When Na3O6OsSr2 (C2/m, #12) is calculated with r2SCAN, the volume is 14.1 Å³ per atom.